Calculated properties

Tricarbonyl(cycloheptatriene)molybdenum adsorbed on a full inhibitor layer of (dimethylamino)trimethylsilane (bound by SiMe3(NMe2) + H* → SiC3H9* + C2H7N; 2.8 per nm²) on amorphous SiO2 with 4.1 OH per nm² (1.45 nm² cell) was studied in rev-vdW-DF2//r²SCAN+rVV10 (remark: not checked against measurements; one patch of a glass that a learned potential made; the slab has a lower form), where its molecular E_ads, negative for exothermic adsorption equals -0.53 eV.

Within ωB97M-V/SMD//B3LYP-D4 with no outer waters and a literature proton hydration energy, the proton dissociation step [Fe(NH2OH)(H2O)5]^3+ <=> [Fe(NH2O)(H2O)5]^2+ + H^+ in water (ligand, in any protonation state: hydroxylamine) (remark: this method missed its lab check; the method's mean absolute error on like measurements is 4.1 log units; a ligand is largely a radical, so the oxidation state is only formal) is found to have a −log₁₀ K_a (T = 25 °C) of -12.1 and a standard molar Gibbs energy of reaction at 25 °C of -69.1 kJ/mol.

Within RPBE//rev-vdW-DF2, the reaction hfac* + NH3* → Hhfac* + NH2* on Ir(111) (Hhfac: hexafluoroacetylacetone (enol), hfac: hexafluoroacetylacetonate) (remark: a lower minimum lies just before the saddle) is found to have an activation energy relative to the separately adsorbed reactants of 0.82 eV.

Within r²SCAN ΔSCF on r²SCAN+rVV10 geometries, a Hf atom (bonded to 12 C) of intact adsorbed HfCp2Me2 on Mo(110), with half a layer of O in threefold hollows (2×1) (coverage 0.89 per nm²) (remark: not checked against measurements; at best metastable, as a reacted form is lower; less sure for a transition metal in a compound) is found to have a core-level Hf 4f7/2 binding-energy shift (relative to Hf bonded to 12 C in gaseous HfCp2Me2, after adding the adsorbate-free surface's work function) of 0.05 eV, an initial-state part of the Hf 4f7/2 shift (relative to Hf bonded to 12 C in gaseous HfCp2Me2, after adding the adsorbate-free surface's work function) of 2.38 eV and a final-state (screening) part of the Hf 4f7/2 shift (relative to Hf bonded to 12 C in gaseous HfCp2Me2, after adding the adsorbate-free surface's work function) of -2.33 eV.

Within rev-vdW-DF2//r²SCAN+rVV10, the reaction [C2H5O]* + Ru(tmm)(CO)3 → [C2H5O]Ru(tmm)(CO)2* + CO (Ru(tmm)(CO)3 = tricarbonyl(trimethylenemethane)ruthenium) at a full inhibitor layer of ethanol (bound by EtOH + OH* → C2H5O* + H2O; 4.1 per nm²), less one molecule per cell, on a-TiO2 with an OH site density of 4.1 sites/nm² (1.46 nm² cell) (remark: not checked against measurements; one patch of a glass that a learned potential made) is found to have a final-state energy with products adsorbed, relative to reactants at infinite separation of 0.55 eV and a reaction energy from the separated reactants to the separated products of 0.69 eV.

Within r²SCAN with half a core hole, a hydroxyl's O at interstitial H (charge +1) in amorphous 2:1:2 indium-gallium-zinc oxide (remark: such values missed their lab check; a learned potential made the glass; some sites aren't minima in HSE06; some sites include a lasting rearrangement of the glass) is found to have an O K-edge XAS onset shift vs. the same atom without the defect (mean of 14 sites) of 1.87 eV, an O K-edge XANES onset shift vs. the same atom without the defect (min of 14 sites) of 1.30 eV, an O K-edge XANES onset shift vs. the same atom without the defect (max of 14 sites) of 2.62 eV, a 1σ(ΔE_onset) for O K-edge absorption over 14 sites of 0.46 eV, a chemical shift of the O K-edge NEXAFS onset from the same atom's defect-free value, mean across the 3 sites with 2 In and 1 Zn in the first coordination shell of 1.94 eV and a chemical shift of the O K-edge NEXAFS onset from the same atom's defect-free value, mean across the 3 sites with 1 In and 1 Zn in the first coordination shell of 1.53 eV.

the gas-phase dissociative electron attachment e⁻ + GeMe(NMe2) → Ge(NMe2) + CH3⁻ was studied in ωB97M-V//ωB97X-D3(BJ) (remark: not checked against measurements), where its thermochemical threshold E_th(0 K) equals 2.67 eV.

Within PBEsol (partly with r²SCAN force constants) + T-matrix and Boltzmann transport, a Ga substitutional on B in cubic boron monophosphide (neutral) (remark: the same calculation in r2SCAN missed its lab check) is found to have a κ_ph (T = 300 K, n_def = 1 × 10¹⁷ cm⁻³) of 490 W m⁻¹ K⁻¹, a lattice component of the thermal conductivity at room temperature with 1 × 10¹⁸ defects per cm³ of 457 W m⁻¹ K⁻¹, a k_L (300 K, defect conc. 1e19 cm⁻³) of 340 W m⁻¹ K⁻¹, a κ_L at room temperature with 1 × 10²⁰ defects/cm³ of 168 W m⁻¹ K⁻¹ and a k_L (300 K, defect conc. 1e21 cm⁻³) of 58.0 W m⁻¹ K⁻¹.

A C atom (bonded to 3 Si at 1.86 to 1.88 Å and 1 Al at 2.12 Å; 2.9 Å from the defect's centre; 0.8 Å into the 4H-SiC from the interface at the C face (000-1) of 4H-SiC) at a C dangling bond (backed by three Si) (charge -1; 0.9 Å into the 4H-SiC from the interface at the C face (000-1) of 4H-SiC) in a stack of 4H-SiC(0001) with an overlayer of Al2O3 was studied in DFT-HSE06 (remark: one small model of the interface), where its C IAO charge (ground state) equals -1.08 e.

Within ωB97M-V//r²SCAN+rVV10, a neutral Ga atom on Al's site in AlN(10-10) clean surface (1.23 nm² cell) (remark: r2SCAN+rVV10 missed its lab check) is found to have a surface segregation energy from the 6th atomic layer, negative if favorable of -0.31 eV, a segregation energy from the 6th to the 2nd atomic layer, negative if favorable of 0.09 eV, a subsurface segregation energy from layer 6 to layer 3, negative if favored of -0.03 eV and an energy change on moving the atom from the sixth to the fourth layer of -0.01 eV.

Within ωB97X-D3(BJ), the reactant complex of the gas-phase reaction MoH2Cp2 + Si(OH)2(OSiH3)2 → MoH(OSi(OH)(OSiH3)2)Cp2 + H2 (singlet; second reactant: a molecular model of a geminal silanol; surface modeled: silica) is found to have a Mo-H internuclear distance for the bond broken in going from reactants to products of 1.67 Å, a MBO of the Mo–H bond that breaks in the reaction of 0.80, a H-O internuclear distance for the bond broken in going from reactants to products of 0.98 Å, a MBO of the H–O bond that breaks in the reaction of 0.87, a Mo–O distance (bond formed in the reaction) of 3.61 Å and a Mayer bond order of the Mo–O bond formed in the reaction of 0.00.

Within DFT-HSE06, charge-compensated Y/Sc co-doped polar orthorhombic Hf0.5Zr0.5O2 (Pca2_1) with Y on 6.25% and Sc on 6.25% of cation sites and vacancies on 3.12% of O sites (stress-free, one quasi-random Hf14Zr14Y2Sc2O62 cell, single domain, axis 1 the long one and 3 along the polarization as counted from fluorite) (remark: not checked against measurements; the polar phase is strongly distorted; functionals disagree widely) is found to have a piezoelectric coefficient e33 of 1.82 C m⁻².

A Zr atom (bonded to 4 Br, and to 3 O of the surface) of intact adsorbed ZrBr4 on hydroxylated α-Al2O3(0001), with 15.3 bridging OH per nm² (coverage 0.73 per nm²) was studied in HSE06 ΔSCF on r²SCAN+rVV10 geometries (remark: its lab check passed, but had no case like this; its calibration, in a metal, may not carry over; less sure for a transition metal in a compound), where its Zr 3d5/2 core ionization energy (relative to the vacuum level of the surface with no adsorbate, calibrated using one experimental peak) equals 186.34 eV.

Within r²SCAN+rVV10//rev-vdW-DF2, the reaction of Al(N(CH3)2)3* with TiCl4* to form Al(N(CH3)2)3Cl* and TiCl3* on Al-terminated Al3Ti(110) (remark: the same calculation in rev-vdW-DF2 missed its lab check) is found to have an activation energy relative to the separately adsorbed reactants of 1.40 eV.

Within ωB97M-V/SMD//B3LYP-D4, the aqueous reaction SiF3-N(SiH3)2 + HF + H3O⁺ (Si–N cleavage, silicon nitride cluster model) (3 further explicit waters, etchant at 1 mol/L, its parts already together, an alternative to the lowest path found, associative path) (remark: this method missed its lab check; ωB97M-V's Si-N barriers are far below those from measured etch rates) is found to have a free energy of activation ΔG_act (25 °C, max. rise from reactants or any prior minimum) of 44.9 kJ/mol.

A Ga atom (with a share of the trapped electrons; neighbours O at 1.89, 1.89 and 1.98 Å; nearest metal Zn at 2.38 Å; 2.68 Å from the defect) at interstitial H (charge -1; as a hydroxyl; nearest metals Ga at 2.3 Å, Zn at 2.4 Å, Ga at 2.7 Å, Ga at 2.8 Å and Zn at 2.9 Å) in gallium zinc oxide (amorphous, 1 Ga per 2 Zn) was studied in LAK on r²SCAN geometries (remark: such values missed their lab check; a learned potential made the glass; metals trap two of the electrons, and in HSE06 such forms are almost never as stable as charge +1), where its C_Q (e²qQ/h) of ⁷¹Ga equals -21.5 MHz and its EFG asymmetry parameter η equals 0.72.

Within rev-vdW-DF2, AlMe2(OiPr) adsorbed on TiN(111), with a full layer of O in the places of the next N (coverage 1.08 per nm², intact) (remark: not checked against measurements; an idealized termination; counts from the monomer, though the vapour can be largely dimers; a bond of the surface opens) is found to have an E_ad (negative values indicate attraction to the surface) of -1.88 eV.

[NiCl(H2O)5]⁺ + Cl⁻ ⇌ [NiCl2(H2O)4] + H2O in water was studied in r²SCAN-D4/SMD//B3LYP-D4 with 12 explicit outer waters (remark: the same calculation in ωB97M-V/SMD missed its lab check; the method's mean absolute error on like measurements is 1.9 log units), where its log₁₀ K_bind (25 °C) equals -1.0.

Within r²SCAN+rVV10//rev-vdW-DF2, the dissociation of adsorbed SiH3I into adsorbed SiH2I and adsorbed H on the Ru/Si-terminated (110) surface of CsCl-type RuSi (remark: not checked against measurements; a pose with a barely broken bond is lower) is found to have a ΔE of reaction with adsorbates at infinite separation of -0.02 eV.

the reaction CH3CH(CH3)NC(CH2)NCH(CH3)CH3* → CH3CH(CH3)NC(CH2)NC(CH3)CH3* + H* on Ni/Si-terminated NiSi(111) was studied in rev-vdW-DF2 (remark: the barrier may be too low, as DFT didn't follow the whole path), where its carbon-hydrogen distance in the activated complex (bond being broken) equals 1.86 Å, its transition-state imaginary-mode wavenumber with immobile slab atoms, sign dropped equals 217 cm-1, its net charge on the adsorbate at the saddle point (Bader partitioning) equals -1.93 e and its zero-point energy contribution to the forward activation barrier equals -0.19 eV.

Within LC-ωPBE-D3(BJ)/SMD//B3LYP-D4, the reaction of the F⁻ anion with the silicon nitride model compound Si(NH2)F2-NH2 to break the Si–N bond under aqueous conditions (3 further explicit waters, etchant at 1 mol/L, associative path) (remark: this method missed its lab check; in ωB97M-V/SMD it lies below a neighboring minimum, so is no barrier from that side) is found to have a ΔG(TS3, 2 H transfers) vs. separated reactants at 25 °C of 24.2 kJ/mol.

the gas-phase reaction InMe2(acac) → InMe2 + acac (acac: acetylacetonato) was studied in PBE0-D3(BJ), where its In-O bond length to the leaving ligand in the reactant equals 2.169 Å, its total Mayer-Wiberg bond order to the leaving ligand equals 0.82, its net charge on the dissociating ligand in the undissociated reactant from Bader analysis equals -0.73 e and its electronic dissociation energy to unrelaxed fragments equals 471 kJ/mol.

the oxygen–tungsten neutral-atom pair in isolation (lowest electronic state found, positive if the W end is positive) was studied in scalar-relativistic r²SCAN, where its dipole moment μ at an interatomic distance of 1.1 Å equals -2.43 D, its dipole moment μ at an interatomic distance of 1.2 Å equals -1.29 D, its dipole moment μ at an interatomic distance of 1.3 Å equals -0.30 D, its dipole moment μ at an interatomic distance of 1.4 Å equals 0.55 D and its dipole moment μ at an interatomic distance of 1.5 Å equals 1.29 D.

Within r²SCAN + Boltzmann transport with electron-phonon scattering, A15 Mo3Sn (space group Pm-3n) (remark: this method missed its lab check) is found to have a phonon contribution to the electrical resistivity at 295 K of 17.7 μΩ cm and a phonon-limited electron mean free path at 295 K, calculated as ρλ divided by the phonon-limited resistivity of 5.56 nm.